In adatom on Mo(100) by r²SCAN+rVV10 (remark: this method missed its lab check on barriers; the slab's magnetism may be an artefact) → adatom migration barrier for hopping in the most favorable direction 0.812 eV, energy barrier for the exchange mechanism with a surface atom 1.343 eV